Simulation summary

trigonal LiPdGa (P-3m1, #164) by r2SCAN meta-GGA => interband ε2 (3 eV) 8.6, interband ε2 (5 eV) 4.7
monoclinic Pd7Bi2Te2 (C2/m, #12) by r2SCAN meta-GGA => interband ε2 (3 eV) 12, interband ε2 (5 eV) 6.7